Computed values

1. Cu2O(100) surface bearing 5.6 bridging OH groups per nm², representing the native oxide of copper, reaction O-[C3H9Si]* + HfCl4 → O-HfCl3* + [C3H9Si]Cl at a full inhibitor layer of (dimethylamino)trimethylsilane (bound by SiMe3(NMe2) + H* → SiC3H9* + C2H7N; 2.8 per nm²), less one molecule per cell,, 1.43 nm² periodic slab model: r2SCAN+rVV10 length of the reacting Si–Cl bond in the transition-state structure 2.28 Å, length of the reacting Hf–O bond in the transition-state structure 1.98 Å, length of the reacting Si–O bond in the transition-state structure 2.00 Å, length of the reacting Hf–Cl bond in the transition-state structure 2.57 Å
2. amorphous Al2O3 with 7.2 OH per 100 Å² of surface, reaction O-[C3H9Si]* + GaCl3 → O-GaCl2* + [C3H9Si]Cl at a full inhibitor layer of (dimethylamino)trimethylsilane (bound by SiMe3(NMe2) + H* → SiC3H9* + C2H7N; 2.7 per nm²), less one molecule per cell,, 1.11 nm² periodic slab model: r2SCAN+rVV10 (remark: one patch of a glass that a learned potential made; the slab has a lower form) length of the reacting Si–Cl bond in the transition-state structure 2.38 Å, length of the reacting Ga–O bond in the transition-state structure 1.81 Å, length of the reacting Si–O bond in the transition-state structure 2.16 Å, length of the reacting Ga–Cl bond in the transition-state structure 2.27 Å
3. SiOCH, modeled as methylated amorphous SiO2 with 2.8 Si-CH3 and 1.4 OH per nm², reaction O-[C4H12NSi]* + HfCl4 → O-HfCl3* + [C4H12NSi]Cl at a full inhibitor layer of bis(dimethylamino)dimethylsilane (bound by SiMe2(NMe2)2 + H* → SiC4H12N* + C2H7N; 0.7 per nm²), 1.45 nm² periodic slab model: r2SCAN+rVV10 (remark: one patch of a glass that a learned potential made; the slab may have a lower form) length of the reacting Si–Cl bond in the transition-state structure 2.49 Å, length of the reacting Hf–O bond in the transition-state structure 2.15 Å, length of the reacting Si–O bond in the transition-state structure 2.20 Å, length of the reacting Hf–Cl bond in the transition-state structure 2.53 Å
4. bare W(110), reaction Si2Cl6 → Si(SiCl3)Cl2* + Cl* at a full inhibitor layer of (dimethylamino)trimethylsilane (bound by SiMe3(NMe2) → SiC5H14N* + ½ H2; 2.0 per nm²), less one molecule per cell,, 1.48 nm² cell: r2SCAN+rVV10 (remark: an unconfirmed saddle; other bonds change too) length of the reacting Si–Cl bond in the transition-state structure 2.14 Å, length of the reacting Cl–W bond in the transition-state structure 3.05 Å
5. hydroxylated (-111) surface of monoclinic ZrO2, with 4.5 bridging OH groups per nm², reaction O-[C4H12NSi]* + HfCl4 → O-HfCl3* + [C4H12NSi]Cl* at a full inhibitor layer of bis(dimethylamino)dimethylsilane (bound by SiMe2(NMe2)2 + H* → SiC4H12N* + C2H7N; 2.3 per nm²), less one molecule per cell,, 1.33 nm² periodic slab model: r2SCAN+rVV10 length of the reacting Si–Cl bond in the transition-state structure 2.20 Å, length of the reacting Hf–O bond in the transition-state structure 1.95 Å, length of the reacting Si–O bond in the transition-state structure 2.14 Å, length of the reacting Hf–Cl bond in the transition-state structure 2.78 Å
6. amorphous Ta2O5 with 4.7 OH per 100 Å² of surface, reaction O-[C3H9Si]* + HfCl4 → O-HfCl3* + [C3H9Si]Cl at a full inhibitor layer of (dimethylamino)trimethylsilane (bound by SiMe3(NMe2) + H* → SiC3H9* + C2H7N; 3.9 per nm²), 1.27 nm² periodic slab model: r2SCAN+rVV10 (remark: one patch of a glass that a learned potential made; the slab has a lower form) length of the reacting Si–Cl bond in the transition-state structure 2.33 Å, length of the reacting Hf–O bond in the transition-state structure 4.58 Å, length of the reacting Si–O bond in the transition-state structure 2.28 Å, length of the reacting Hf–Cl bond in the transition-state structure 2.45 Å
7. silicon (100) surface, 2×1 dimer reconstruction, with one hydrogen atom on each dimer atom, reaction Si-H* + HfCl4 → Si-Cl* + HfHCl3 at a full inhibitor layer of butylphosphonic acid (bound by BuPO3H2 + H* → PC4H10O3* + H2; 5.1 per nm²), less one molecule per cell,, 1.18 nm² periodic slab model: r2SCAN+rVV10 length of the reacting Si–Cl bond in the transition-state structure 2.19 Å, length of the reacting Hf–H bond in the transition-state structure 2.02 Å, length of the reacting Si–H bond in the transition-state structure 1.97 Å, length of the reacting Hf–Cl bond in the transition-state structure 2.73 Å
8. amorphous Si2N2O with 1.7 NH2, 3.4 OH and 3.4 NH per nm², reaction O-[C3H9Si]* + HfCl4 → O-HfCl3* + [C3H9Si]Cl at a full inhibitor layer of (dimethylamino)trimethylsilane (bound by SiMe3(NMe2) + H* → SiC3H9* + C2H7N; 2.5 per nm²), 1.18 nm² cell: r2SCAN+rVV10 (remark: one patch of a glass that a learned potential made; the slab has a lower form) length of the reacting Si–Cl bond in the transition-state structure 2.32 Å, length of the reacting Hf–O bond in the transition-state structure 2.22 Å, length of the reacting Si–O bond in the transition-state structure 2.30 Å, length of the reacting Hf–Cl bond in the transition-state structure 2.59 Å
9. amorphous Si3N4 with 4.3×10¹⁴ cm⁻² NH2 and 4.3×10¹⁴ cm⁻² NH, reaction N-[C2H6ClSi]* + HfCl4 → N-HfCl3* + [C2H6ClSi]Cl at a full inhibitor layer of dichlorodimethylsilane (bound by SiMe2Cl2 + H* → SiC2H6Cl* + HCl; 2.6 per nm²), 1.16 nm² periodic slab model: r2SCAN+rVV10 (remark: one patch of a glass that a learned potential made; the slab has a lower form) length of the reacting Si–Cl bond in the transition-state structure 2.25 Å, length of the reacting Hf–N bond in the transition-state structure 2.15 Å, length of the reacting Si–N bond in the transition-state structure 2.52 Å, length of the reacting Hf–Cl bond in the transition-state structure 2.52 Å
10. O-covered TiN(111) (1 ML O in the sites the next N layer would occupy), 1/3 of the O carrying H, reaction O-[C5H13O2Si]* + MoCl5 → O-MoCl4* + [C5H13O2Si]Cl at a full inhibitor layer of trimethoxy(propyl)silane (bound by Si(nPr)(OMe)3 + H* → SiC5H13O2* + CH4O; 1.8 per nm²), 1.62 nm² periodic slab model: r2SCAN+rVV10 length of the reacting Si–Cl bond in the transition-state structure 3.02 Å, length of the reacting Mo–O bond in the transition-state structure 2.72 Å, length of the reacting Si–O bond in the transition-state structure 3.42 Å, length of the reacting Mo–Cl bond in the transition-state structure 3.44 Å